First-principles data

[RPBE at r2SCAN's lattice] GaN, iron–beryllium defect pair (Fe_Ga–Beᵢ), charge state +1, Cs symmetry: mean Be–N distance (defect Be to 2 N neighbours) = 1.647 angstrom